Formula & Space group & Case & Functional & Remark & Result \\
\hline
Mn-Pt-Ni compound Mn$_5$PtNi$_4$ & P4/mmm, no. 123 & - & SevenNet-0 (machine-learned potential) & - & lowest Γ-point phonon frequency excluding acoustic modes (imaginary reported as negative) 46.78 cm⁻¹ \\
strontium tin fluoride (SrSnF$_4$) & P2$_1$, no. 4 & - & HSEsol & - & calculated min. direct gap 4.732 eV \\
NaMnP & P4/nmm & - & DFT-PBEsol & - & magnetization M 0.4 μB/atom \\
ordered PbZr$_{0.5}$Ti$_{0.5}$O$_3$ & Pmm2, no. 25 & started as Pmm2 & DFT-PBEsol & without LO-TO splitting & highest Γ-point phonon frequency 714 cm⁻¹ \\
GaSe & - & sheet & HSE06@PBE & - & ionisation energy 6.3 eV \\
wurtzite BeO & P6$_3$mc, no. 186 & +1.6% uniaxial strain along [0001], other dimensions held & DFT-PBEsol & - & average nearest-neighbor distance 1.651 Å; shortest O–neighbor distance in the first coordination shell 1.651 Å; largest O–ligand distance in the first coordination shell 1.674 Å \\
ScMn6Sn3Si3 & P-6m2 & +2.4% biaxial strain in the (0001) plane & DFT-PBEsol & - & length of lattice vector a 5.214 Å; lattice constant c 8.391 Å; crystal density 6.849 g/cm^3; average nearest-neighbor distance 2.575 Å; shortest Mn–neighbor distance in the first coordination shell 2.497 Å; largest Mn–ligand distance in the first coordination shell 2.706 Å \\
magnesium manganese selenide (MgMnSe$_2$) & Cm, no. 8 & +1.5% biaxial strain in the (001) plane, other dimensions held & PET-OMat-S+D3(BJ) (machine-learned potential) & - & strain energy 3.852 meV per atom; average in-plane normal stress (+ tensile, − compressive) 1.579 GPa \\
ordered MgSn$_{0.5}$Si$_{0.5}$O$_3$ & R3, no. 146 & - & DFT-PBE & - & calculated min. direct gap 3.506 eV \\
yttrium aluminum nitride (Y$_4$AlN$_5$) & C2/m, no. 12 & - & DFT-PBE & - & hole eff. mass (directional harmonic avg.) 0.412 m0 \\
gallium aluminum sulfide (GaAlS$_3$) & Pmn2$_1$, no. 31 & - & DFT-PBEsol & - & lowest Γ-point phonon frequency excluding acoustic modes (imaginary reported as negative) -80.29 cm⁻¹ \\
tantalum zirconium nitride (TaZrN$_2$) & P-6m2, no. 187 & - & PET-MAD-S 1.6 (machine-learned potential) & - & B$_0$ 235 GPa \\
Y-Co-Ni compound Y$_6$CoNi & Pmc2$_1$, no. 26 & - & DFT-PBE & - & heat of formation -0.2 eV per atom \\
La3Sn & Pm-3m & - & DFT-PBEsol & - & B$_0$ 49 GPa \\
magnesium tin sulfide (MgSnS$_2$) & P4mm, no. 99 & - & rev-vdW-DF2 & - & heat of formation -0.8 eV per atom \\
ordered Hf$_{0.5}$Zr$_{0.25}$Ti$_{0.25}$S$_2$ & P2/m, no. 10 & - & PBE+D3(BJ) & - & shortest Zr–neighbor distance in the first coordination shell 2.546 Å; largest Zr–ligand distance in the first coordination shell 2.561 Å \\